The reaction C8H20NSi* + H2 → SiMe2(nBu)(NMe2) + H* at a full inhibitor layer of butyl(dimethylamino)dimethylsilane (bound by SiMe2(nBu)(NMe2) → SiC8H20N* + ½ H2; 1.3 per nm²) on Cu (111), bare (1.48 nm² supercell) was studied in r2SCAN+rVV10 (remark: this method missed its lab check on layers' densities and losses), where its activation barrier (from the adsorbed state) equals 0.62 eV, its transition-state energy (relative to the separated reactants) equals 0.53 eV, its largest barrier from a minimum on the path itself equals 1.13 eV, its reaction energy (from the separated reactants to the adsorbed products) equals -0.92 eV, its reaction energy (from the separated reactants to the separated products) equals 0.43 eV and its desorption energy of the gaseous product equals 1.35 eV. Within transition-state theory on HSE06-D3(BJ)//r2SCAN+rVV10, the reaction Hf(NMe2)4 → Hf(NMe2)3* + NMe2* (Hf(NMe2)4 = tetrakis(dimethylamido)hafnium) on amorphous HfO$_2$ slab terminated by 6.7 F per nm² (1.19 nm² surface unit cell, gas-phase pressure of 10 Pa) (remark: r2SCAN+rVV10 missed its lab check on sticking probabilities; a lower path may exist; one patch of a glass that a learned potential made; the product can fall back, so it assumes a further step that takes 1 s; the saddle may be that of another motion; the slab has a lower form) is found to have a log10 of the net rate per site in s⁻¹, ignoring competing reactions (150 °C) of 0.2, a log10 of the net rate per site in s⁻¹, ignoring competing reactions (250 °C) of 2.9, a log10 of the net rate per site in s⁻¹, ignoring competing reactions (350 °C) of 3.2 and a log10 of the net rate per site in s⁻¹, ignoring competing reactions (450 °C) of 2.7. H2 adsorbed on a full inhibitor layer of pivalic acid (bound by tBuCOOH → C5H9O2* + ½ H2; 3.9 per nm²) on bare (100) face of TiN (1.78 nm² surface unit cell, gas-phase pressure of 10 Pa) was studied in transition-state theory on r2SCAN+rVV10 (remark: this method missed its lab check on layers' densities and losses; the reference surface relaxed to a lower form), where its log10 of the equilibrium fractional coverage by the intact molecule, ignoring reactions (250 °C) equals -7.8. The reaction O-H* + MoCl5 → O-MoCl4* + HCl at a full inhibitor layer of (dimethylamino)dimethyl(3,3,3-trifluoropropyl)silane (bound by SiMe2(C2H4CF3)(NMe2) + H* → SiC5H10F3* + C2H7N; 2.1 per nm²), less one molecule per cell, on amorphous SiO2 with 4.1 OH per nm² (1.45 nm² cell) was studied in rev-vdW-DF2//r2SCAN+rVV10 (remark: not checked against measurements; one patch of a glass that a learned potential made; the slab has a lower form), where its transition-state energy (relative to the separated reactants) equals 0.09 eV, its activation barrier (from the adsorbed state) equals 0.80 eV, its shift of the transition-state energy by the inhibitor (inhibited less uninhibited surface, each at its best site) equals 0.40 eV, its reaction energy (from the separated reactants to the adsorbed products) equals -0.30 eV and its reaction energy (from the separated reactants to the separated products) equals -0.28 eV. Within transition-state theory on rev-vdW-DF2//r2SCAN+rVV10, dimethylbis(methylcyclopentadienyl)hafnium adsorbed on a full inhibitor layer of butanethiol (bound by BuSH → C4H9S* + ½ H2; 5.7 per nm²) on Ru (0001), bare (1.57 nm² surface unit cell, gas-phase pressure of 10 Pa) (remark: not checked against measurements; with estimated vibrations) is found to have a log10 of the equilibrium fractional coverage by the intact molecule, ignoring reactions (250 °C) of -10.4. Within transition-state theory on r2SCAN+rVV10, the reaction [C8H17S]* + HfCp(NMe2)3 → NMe2* + [C8H17S]Hf(C5H5)(NMe2)2 (HfCp(NMe2)3 = (cyclopentadienyl)tris(dimethylamido)hafnium) at a full inhibitor layer of 1-octanethiol (bound by OctSH → C8H17S* + ½ H2; 6.1 per nm²), less one molecule per cell, on W (110), bare (1.48 nm² surface unit cell, gas-phase pressure of 10 Pa) (remark: not checked against measurements; an inhibitor lifts off the surface, over an unknown barrier; from a constrained structure, not a true saddle; the final products' energy is unknown; with estimated vibrations) is found to have a log10 of the net rate per site in s⁻¹, ignoring competing reactions (150 °C) of -77.0, a log10 of the net rate per site in s⁻¹, ignoring competing reactions (250 °C) of -63.7 and a log10 of the net rate per site in s⁻¹, ignoring competing reactions (350 °C) of -54.6. MoO2Br2 adsorbed on a full inhibitor layer of butanethiol (bound by BuSH → C4H9S* + ½ H2; 5.9 per nm²) on bare Mo(110) (1.54 nm² cell) was studied in transition-state theory on optB88-vdW//r2SCAN+rVV10 (remark: not checked against measurements; it binds more strongly between the inhibitors; rates may be too high at low temperature; the adsorbed precursor is ionized, so this holds only at about one per cell; with estimated vibrations), where its Arrhenius activation energy of molecular desorption (400 °C) equals 0.68 eV, its log10 of the rate constant of molecular desorption in s⁻¹ (250 °C) equals 10.4, its log10 of the rate constant of molecular desorption in s⁻¹ (400 °C) equals 11.9 and its log10 of the rate constant of molecular desorption in s⁻¹ (550 °C) equals 12.8. Within HSE06-D3(BJ)//r2SCAN+rVV10, the reaction O-[C3H9Si]* + MoO2(acac)2 → O-MoO(acac)2(O[C3H9Si])* (MoO2(acac)2 = bis(acetylacetonato)dioxomolybdenum) at a full inhibitor layer of (dimethylamino)trimethylsilane (bound by SiMe3(NMe2) + H* → SiC3H9* + C2H7N; 2.7 per nm²), less one molecule per cell, on non-crystalline Al$_2$O$_3$ with 7.2 surface OH groups per square nanometer (1.11 nm² supercell) (remark: not checked against measurements; one patch of a glass that a learned potential made; the slab has a lower form) is found to have a reaction energy (from the separated reactants to the adsorbed products) of -1.07 eV.